Crystal	Space group	Case	Theory	Remark	Result
W4Mo4Re3Si22	Cm	interstitial H	DFT (r2SCAN)	-	binding energy for single-H insertion -1.91 eV; relaxation volume of one H interstitial 3.7 Å^3; change in total magnetic moment of the cell on adding one H atom 0.00 Bohr magnetons
Mg2SnGeN4	I-4	interstitial H	DFT (r2SCAN)	may include the filling of a band	binding energy for single-H insertion -1.84 eV